First-principles data

compound & space group & case & theory & result \\
\hline
La$_{2}$Ni$_{3}$IrGe$_{4}$ & #115 & - & DFT-r2SCAN & N(E) within ~0.4 eV of E$_{F}$ 0.494 states/eV per atom; spin polarisation near the Fermi level 3.31 %; largest atomic spin magnetic moment 0.414 Bohr magnetons \\
Mg3La4Y & P4/mmm & Ba substituting for La (13-fold site), 1 in 16 & BEEF-vdW & N(E) within ~0.4 eV of E$_{F}$ 1.295 states/eV per atom \\
La$_{3}$Ir$_{2}$ & #148 & - & optB88-vdW & N(E) within ~0.4 eV of E$_{F}$ 0.816 states/eV per atom \\
Sc6Zn5Si & Cmmm & - & DFT-HSE06 & N(E) within ~0.4 eV of E$_{F}$ 0.499 states/eV per atom \\